Calculated properties

Within B3LYP-D4/C-PCM with no outer waters, [Co(H$_{2}$PO$_{4}$)$_{3}$(H$_{2}$O)$_{3}$]⁻(aq) (octahedral, quartet, ligand bound by 3 phosphoryl O, protonated at phosphoryl O ×6; ligand, in any protonation state: phosphate) is found to have a d$_{min}$(Co–Ophosphoryl) of 2.053 angstrom, a longest bond length from Co to the ligand's phosphoryl O of 2.159 angstrom, a shortest cobalt–water bond length of 2.145 angstrom and a Co–H2O bond length (max) of 2.152 angstrom.